{"formula": "Sc3RuC4/GaP (001) Schottky junction", "xc": "r²SCAN", "specific interfacial energy [J/m^2]": -0.25}
{"formula": "TiAl2 on β-Ga2O3(100)", "xc": "r²SCAN", "specific interfacial energy [J/m^2]": -2.13}
{"formula": "Ru2B3/Ge (111) Schottky junction", "xc": "r²SCAN", "specific interfacial energy [J/m^2]": 1.15}
{"formula": "TaPd2/3C-SiC (001) Schottky junction", "xc": "r²SCAN", "specific interfacial energy [J/m^2]": 1.67}
{"formula": "RuO2/6H-SiC (000-1) Schottky junction", "xc": "r²SCAN", "specific interfacial energy [J/m^2]": -3.41}
{"formula": "Al/BP (001) Schottky junction", "xc": "r²SCAN", "specific interfacial energy [J/m^2]": 1.32}
{"formula": "HfAl3/GaN (0001) Schottky junction", "xc": "r²SCAN", "specific interfacial energy [J/m^2]": -0.66}
{"formula": "Zr2Ni/β-Ga2O3 (-201) Schottky junction", "xc": "r²SCAN", "specific interfacial energy [J/m^2]": -5.55}
{"formula": "LaZn/AlGaN2 (0001) Schottky junction", "xc": "r²SCAN", "specific interfacial energy [J/m^2]": 0.23}
{"formula": "VRh3/InGaP2 (001) Schottky junction", "xc": "r²SCAN", "specific interfacial energy [J/m^2]": -0.09}
{"formula": "HfB2 on Cd2SeTe(001)", "xc": "r²SCAN", "specific interfacial energy [J/m^2]": 1.29}
{"formula": "Zn/ZnO (000-1) Schottky junction", "xc": "r²SCAN", "specific interfacial energy [J/m^2]": 0.67}
{"formula": "YZn/ZnO (000-1) Schottky junction", "xc": "r²SCAN", "specific interfacial energy [J/m^2]": -4.44}
{"formula": "MoIr/O-terminated diamond (001) Schottky junction", "xc": "r²SCAN", "specific interfacial energy [J/m^2]": -0.28}
{"formula": "Ni2Si/ZnO (000-1) Schottky junction", "xc": "r²SCAN", "specific interfacial energy [J/m^2]": 1.62}
{"formula": "WGe2 on 6H-SiC(0001)", "xc": "r²SCAN", "specific interfacial energy [J/m^2]": 2.09}